α-cristobalite SiO₂ (101) with silanol number αOH = 4.9 nm⁻² (single silanols), surface O atom (bonded to Si, and to Cu of the adsorbate; 0.3 Å below the adsorbate-free surface's top heavy atom) beside the adsorbed product of the step O-Cu(hfac)* + N2H4 → O-Cu(NHNH2)* + Hhfac (earlier: Cu(hfac)2 binds at O-H and loses hfac as Hhfac), coverage 0.61 per nm²
functional: r2SCAN ΔSCF on r2SCAN+rVV10 geometries
remark: its lab check passed, but had no case like this; the product may have lower forms
binding energy Eb of the oxygen 1s level with respect to the vacuum level of the surface without adsorbates (calibrated to one measured line): 536.51 eV
O 1s binding energy shift relative to the substrate peak: -1.46 eV
O 1s CLS in the initial-state approximation, relative to the substrate peak: -0.81 eV
O 1s final-state shift vs. the substrate line: -0.65 eV

amorphous Ga-Zn-O with Ga:Zn = 5:1, O atom (neighbours Ga at 1.77 Å (which has 4 O), Ga at 1.79 Å (4 O); 2.09 Å from the defect) at an O vacancy (charge +2; the missing O was bonded to 3 Ga; nearest metals Ga at 1.6 Å, Ga at 2.2 Å, Ga at 2.6 Å, Ga at 3.3 Å and Ga at 3.4 Å)
functional: LAK with a full core hole on r2SCAN geometries
remark: such values missed their lab check; a learned potential made the glass; includes a lasting rearrangement of the glass
O K-edge absorption onset shift relative to the same atom without the defect: -1.44 eV
shift of the intensity-weighted mean energy of the O K-edge absorption vs. the same atom with the defect absent: -0.35 eV

ZnSe (F-43m) with Sb on 6.25% of the Se sites (1.4×10²¹ cm⁻³), periodic array of neutral dopants, at the undoped r2SCAN lattice, no spin-orbit coupling
functional: LAK on r2SCAN geometries
remark: not checked against measurements; its carriers are neither clearly free nor bound; the valence band edge is ill-defined
shift due to doping of the lowest-energy minority-spin level arising from the splitting of the valence band maximum (VBM): -0.321 eV
spectral weight of the lowest sublevel of the split VB edge for minority spin: 44 %
dopant-induced shift ΔE of the second-lowest sublevel of the minority-spin valence-band edge: 0.648 eV
2nd-lowest Ev sublevel spectral weight (minority spin): 53 %

HfO₂ + 12.5 at.% La (cation basis), orthorhombic Pbca, antipolar, with 3.12% of O sites empty to balance the dopant charge, clamped to the polar phase's (111) plane at -2% biaxial strain, in its own lowest orientation, one quasi-random Hf28La4O62 cell
functional: LDA
remark: not checked against measurements
smallest of the three pseudocubic lattice parameters: 4.973 Å
intermediate axis length of the pseudocubic unit cell: 5.076 Å
longest pseudocubic lattice parameter: 5.192 Å

Zn2SnO4 (P4122), B on Sn's site
functional: HSE06
remark: a charge may not be stable; not checked against measurements
ZPL energy for electron capture by the 0 charge state: 2.07 eV
reorganisation energy λ for electron capture by a centre of charge 0: 1.22 eV
mean phonon energy ħω for electron capture at q = 0: 48 meV
HR factor S, lower limit (e⁻ capture, charge state 0): 25.4
classical electron capture barrier for charge state 0: 0.15 eV
PL band maximum ħω_max for radiative capture of a CBM electron in charge state 0: 0.85 eV

gas-phase reaction Cr(CO)5(PH3) → Cr(CO)4(PH3) + CO
functional: ωB97M-V//PBE0-D3(BJ)
remark: this method missed its lab check
reaction free energy at 700 K and 1 bar: 47 kJ mol⁻¹

HfZrO₄ (hafnium zirconate) (Pc, monoclinic), N_O-Ta_Hf, polar orthorhombic phase, Hf and Zr in alternate (001) planes, charge -1, spin 1/2, on the O site with 2 Hf and 2 Zr at a mean 2.19 Å, about C1 symmetry, nucleus: O with 1 Hf at 2.13 Å, 2 Zr at 2.13 to 2.19 Å and 1 Ta at 2.24 Å, 2.24 Å from the atom with the most spin
functional: PBEsol on HSE06 geometries
isotropic hyperfine parameter a for ¹⁷O: 0.43 MHz
anisotropic ¹⁷O hyperfine coupling constant b (A∥ = a + 2b): -4.01 MHz
nuclear quadrupole coupling constant of ¹⁷O: 0.76 MHz
spin-up minus spin-down electron count in the atom's Voronoi cell: 0.047 electrons

amorphous Ga-Zn oxide (Ga:Zn = 2:1), O atom (bonded to 2 Ga and 1 Zn; 3.33 Å from the defect) at interstitial H (charge -1; as a hydroxyl; nearest metals Ga at 2.4 Å, Zn at 2.5 Å, Zn at 2.6 Å, Zn at 2.6 Å and Ga at 2.7 Å)
functional: LAK on r2SCAN geometries
remark: such values missed their lab check; a learned potential made the glass; metals trap two of the electrons; includes a lasting rearrangement of the glass
¹⁷O QCC (C_Q): 4.95 MHz

bare TiN(100), adsorbed product of the step H2O → OH* + H* (H2O dissociates at a bond to H), coverage 0.86 per nm²
functional: r2SCAN on r2SCAN+rVV10 geometries
remark: the product may have lower forms
WF after adsorption: 3.54 eV

bare iridium (111) substrate, band of the antisymmetric Si-F stretch of F bonded to Si (the higher in wavenumber of 2 such; one mode per cell) at the reacting site before the step F* + SiF3* → SiF4 (earlier: SiF4 dissociates at its bond to F), 1.0 nm² cell
functional: rev-vdW-DF2
remark: such values missed their lab check in r2SCAN+rVV10
harmonic frequency ω: 896 cm-1

cubic Ga₃AlP₄ (P4̄3m, cubic), point defect Au_Ga, an ordered alloy
functional: r2SCAN
remark: this charge state isn't settled
QTAIM charge of the Au atom with the defect in the +1 charge state: -0.10 e
QTAIM charge of the Au atom with the defect in the 0 charge state: -0.14 e

Ge(100)-(2×1), with one F on each dimer atom, etch step (*Ge)2(*GeF)GeF + Cl(g) → (*Ge)2GeClF + *GeF• (Cl• breaking the Ge-Ge dimer bond), 1.28 nm² cell
functional: HSE06-D3(BJ)//r2SCAN+rVV10 with a ωB97M-V cluster correction
remark: not checked against measurements; without the halogen atom's spin-orbit coupling
E(product) − E(separated reactants): -2.46 eV